Within HISS, the (10-11) facet of FeNi<sub>6</sub> (space group R-3) (8.2 Å thick layer) is found to have a work function φ of 4.08 eV.
Within rVV10, an isolated sheet of HfZrVS<sub>6</sub> (space group P312) (1 layer thick) is found to have a work function φ of 6.08 eV.
Within HISS, a (001) film of MgZrSn (about 8 Å thick (on the ordered crystal's own axes), with Pb for the outermost Sn) is found to have a work function φ of 4.30 eV.
The (110) facet of V<sub>2</sub>MoCr (space group Fm-3m) (8.4 Å thick layer) was studied in MS0, where its work function φ equals 4.65 eV.
Within HSEsol, the (10-10) facet of Zr<sub>3</sub>RhCo<sub>2</sub>Ga<sub>3</sub> (space group P-62m) (6.0 Å thick layer) is found to have a work function φ of 3.70 eV.
An isolated sheet of neodymium tritelluride (space group Cmcm) (1 layer thick) was studied in r2SCAN+D3(BJ) (remark: doubtful), where its work function φ equals 5.16 eV.
The (010) facet of AuSn (space group Pnma) (10.7 Å thick layer) was studied in DFT-PBEsol, where its work function φ equals 4.42 eV.
Within DFT-PBEsol, the (100) facet of BaMnP (space group P4/nmm) (3.8 Å thick layer) is found to have a work function φ of 3.30 eV.
Within r2SCAN+SOC, the (010) facet of HfTi<sub>7</sub>N<sub>4</sub> (space group Imm2) (6.9 Å thick layer) is found to have a work function φ of 3.59 eV.
The (11-20) surface of Hf2CSe (space group R3m) (10.1 Å film) was studied in DFT-PBEsol, where its work function φ equals 3.82 eV.
The (001) facet of IrRh<sub>2</sub> (space group I4<sub>1</sub>/amd) (5.7 Å thick layer) was studied in DFT-HSE06, where its work function φ equals 5.08 eV.
The (001) facet of FeSi-type PdGa (14.6 Å thick layer) was studied in N12, where its work function φ equals 4.13 eV.